Computed values

Within r²SCAN, GB diffusion of H in the Σ5 (310)[001] symmetric tilt GB of fcc Rh (remark: this method missed its lab check) is found to have a Q = E_f + E_m along [001] (E_f = 0 if no defect must form) of 0.16 eV, a Q = E_f + E_m along [1-30] (E_f = 0 if no defect must form) of 0.10 eV, an activation energy in the easiest direction minus the bulk value of -0.28 eV and an activation energy in the easiest direction minus the bulk value, plus the segregation energy of -0.64 eV.

Within CCSD(T)//PBE0-D3(BJ), the gas-phase reaction GaCp + H2O → Ga(OH) + CpH (remark: not checked against measurements; the barrier from the reactants' complex may be much higher) is found to have a single-step enthalpy barrier at 298 K from separated reactants of 80.1 kJ mol⁻¹.

Within PBEsol (partly with r2SCAN force constants) + T-matrix, O replacing C in 4H-SiC (4H polytype, carbon h site, +1 charge state with 1 unpaired spin) (remark: not checked against measurements; the defect's scattering is probably a little low; a weak resonance can come from the cell's size; leaves out scattering by the defect's spin or reorientation; from a small supercell, whose images affect the defect strongly) is found to have a resonance frequency for phonon scattering of 5.2 THz.

H2 on the Co/Si-terminated (110) surface of CoSi2 was studied in optB88-vdW//rev-vdW-DF2 (remark: the same calculation in rev-vdW-DF2 missed its lab check), where its adsorption energy E_ads (negative = bound) equals -0.36 eV.

Sb(OEt)3 adsorbed on bare Cu(111) (not dissociated, surface concentration 0.67E14 cm-2) was studied in r2SCAN+rVV10 (remark: partly dissociated, with a bond stretched by over 18%), where its minimum Sb-Cu distance between adsorbate Sb and surface Cu equals 2.48 Å, its minimum O-Cu distance between adsorbate O and surface Cu equals 2.01 Å, its maximum adsorption-induced Sb–O bond length change equals 0.404 Å and its maximum adsorption-induced C–O bond length change equals 0.013 Å.

CH3NH(ads) → CH3N(ads) + H(ads) on TiSi(210) (Si termination, b < c < a setting) was studied in rev-vdW-DF2 (remark: this method missed its lab check), where its forward barrier E_a,fwd, referenced to the adsorbed reactant equals 0.76 eV.

the gas-phase dissociative ionization e⁻ + SnH(NH2)2 → SnH(NH2) + NH2⁺ + 2 e⁻ was studied in r2SCAN-D4//ωB97X-D3(BJ) (remark: not checked against measurements), where its 0 K thermochemical threshold energy equals 12.69 eV.

Within HSE06 on r2SCAN geometries, an O atom (bonded to 4 Zn at 1.91 to 2.05 Å) in amorphous indium-zinc oxide (1:3 In:Zn) (quenched, defect-free, sample ID 1) (remark: such values missed their lab check; a learned potential made the glass) is found to have a ¹⁷O quadrupolar coupling constant C_Q of -2.38 MHz.